DFT-PBEsol predicts that Sb2TiAlO6 in Pmm2, #25 has a net spin moment of 0.07 μ_B/atom. RPBE predicts that Ga3Al3AsP5 in P1 (+3% shear strain between [100] and [001]) has a calculated E$_{gap}$ of 1.44 eV. PET-MAD-S 1.6 (machine-learned potential) predicts that Na$_2$SnPbI$_6$ in P4/mmm, #123 has a lowest ω$_{opt}$(Γ) (< 0 if imaginary) of -89.41 cm^-1. DFT (r2SCAN) predicts that PdSb$_2$ in C2/c, #15 (-3.6% biaxial strain in the (001) plane) has a ΔE vs. the undeformed cell of 25.18 meV atom⁻¹ and a ⟨σ$_∥$⟩ (tension positive) of -4.407 GPa. DFT-PBEsol predicts that a nanosheet of CuSnO$_2$ (remark: doubtful) has a mean density of states in a window of roughly ±0.2 eV centred on E$_F$ of 0.254 states/eV per atom. DFT (r2SCAN) gives TaTe2 in Pnma a mean density of states in a window of roughly ±0.4 eV centred on E$_F$ of 0.495 states/eV per atom. DFT-PBE predicts that LaPt$_3$B in P6/mmm, #191 (-0.8% biaxial strain in the (0001) plane) has a mean atomic volume of 17.2 Å³/atom. GW (G0W0 from PBE) predicts that WSTe in P6$_3$mc, #186 has a calculated E$_{gap}$ of 0.78 eV. PBEsol+D3(BJ) gives SrCdS$_2$O$_8$ in Amm2, #38 (on the lattice of CaCdS2O8) a calculated direct gap E$_g$,dir of 3.862 eV. DFT-PBE gives FeNiB$_2$ in Imma, #74 (+3% biaxial strain in the (001) plane) a mean density of states in a window of roughly ±0.2 eV centred on E$_F$ of 0.427 states/eV per atom, a spin polarization near E$_F$ of -50.97 % and a maximum site-projected spin moment of 0.924 μ_B. DFT-PBEsol gives Zn$_2$STe in P$\bar{4}$m2, #115 (-2% biaxial strain in the (001) plane) a mean atomic volume of 22.9 Å³/atom. DFT-PBE predicts that alpha-NaAlO$_2$ (+1% uniaxial strain along [1-100], other dimensions held) has a ΔE vs. the undeformed cell of 0.817 meV atom⁻¹ and a uniaxial stress σ (positive in tension) of 3.009 GPa. DFT-PBEsol predicts that Cu2ZnSnS4 in I-42m (+0.75% shear strain between [110] and [001]) (remark: doubtful: the gap is so narrow that the bands may be crossed or inverted) has a calculated direct gap E$_g$,dir of 0.090 eV. DFT-PBEsol predicts that SnSi$_2$C$_3$ in P6$_3$mc, #186 has a B$_0$ of 184 GPa. DFT-PBE predicts that GdAlO$_3$ in R$\bar{3}$c, #167 (+1% uniaxial strain along [1-100]) has a net spin moment of 1.40 μ_B/atom. DFT (r2SCAN) gives LiNi3Cu3Sn in Amm2 a mean atomic volume of 12.3 Å³/atom. PBE0 gives SiSn in Imm2, #44 a calculated E$_{gap}$ of 0.93 eV. mBJ gives HfZrTi2O8 in C222 (remark: doubtful) a conduction-band effective mass of 1.10 m₀. DFT-PBEsol gives ReSTe in P$\bar{6}$m2, #187 a calculated E$_{gap}$ of 0.00 eV. PBE+U predicts that ScCrWO$_6$ in P321, #150 has a mean atomic volume of 11.5 Å³/atom. DFT-PBE predicts that In2Ga3TiSb6 in Pmm2 has a net spin moment of 0.08 μ_B/atom. DFT (LDA) predicts that Na$_4$SSe in P4/mmm, #123 (+2% biaxial strain in the (001) plane) has a calculated E$_{gap}$ of 2.04 eV. DFT-PBEsol gives HfTi$_3$O$_8$ in C222, #21 (+3% biaxial strain in the (100) plane) a mean atomic volume of 12.3 Å³/atom. DFT-PBEsol gives Sr2TiSnO6 in Pmm2 a mean atomic volume of 12.9 Å³/atom.